Computed values

At the HSE06+D3(BJ) level, HfMo3S5Te3 (P3m1) shows a bulk modulus B of 67 GPa.

At the DFT-LDA level, Mg3BN3 (P4/mmm) (at 10 GPa) shows a bulk modulus B of 169 GPa.

At the PET-OMat-S+D3(BJ) (machine-learned potential) level, Hg7Se5Te2 (R3m) shows a bulk modulus B of 44 GPa.

At the SevenNet-0 (machine-learned potential) level, Y2ZnTiO6 (R-3) shows a bulk modulus B of 118 GPa.

At the DFT (PBEsol) level, MgHg2WN4 (I-42m) shows a bulk modulus B of 124 GPa.

According to PET-MAD-S 1.6 (machine-learned potential), Zr4Hf4SiGe3 (I4mm) has a bulk modulus B of 113 GPa.

According to SevenNet-l3i5 (machine-learned potential), MgSm3Y2 (P4/mmm) has a bulk modulus B of 41 GPa.

According to DFT (PBEsol), AgGaSn2 (P4/mmm) has a bulk modulus B of 63 GPa.

At the DFT (PBEsol) level, Hg3Zn2Se5 (R3m) shows a bulk modulus B of 55 GPa.

At the PET-MAD-S 1.6 (machine-learned potential) level, BaCaMo2N2 (P-4m2) shows a bulk modulus B of 99 GPa.

At the PET-MAD-S 1.6 (machine-learned potential) level, YZrCu2Ga2 (P-6m2) shows a bulk modulus B of 94 GPa.

According to PET-OMAD-S+D3(BJ) (machine-learned potential), BaCa3CdTe5 (Cm) has a bulk modulus B of 43 GPa.

According to DFT (PBEsol), Cd2PbZnSe4 (I-42m) has a bulk modulus B of 48 GPa.

At the SevenNet-0 (machine-learned potential) level, YIrInGa4 (P4/mmm) shows a bulk modulus B of 87 GPa.

At the MACE-MPA-0+D3(BJ) (machine-learned potential) level, Y4SeS3Cl4 (Fmm2) shows a bulk modulus B of 27 GPa.

At the PET-OMat-S (machine-learned potential) level, BaRuTe (P-6m2) shows a bulk modulus B of 54 GPa.